N on C's site with added H near the interface of nitrided SiO2 on the polar faces of 4H-SiC, Si-face 4H-SiC(0001)/nitrided SiO2 interface 1, 6.4 Å on the 4H-SiC side
functional: r²SCAN
remark: one site in one model; its depth differs with its charge; the same calculation in HSE06 missed its lab check
position of the +2/0 charge transition level relative to the valence-band maximum of 4H-SiC: 0.77 eV